Computed values

| compound | symmetry | theory | formation energy per atom [eV per atom] |
|---|---|---|---|
| Ni$_{3}$Cu | P$\bar{6}$m2, No. 187 | DFT-r2SCAN | 0.0 |
| Ca$_{5}$Au | Pnma, No. 62 | DFT-r2SCAN | -0.3 |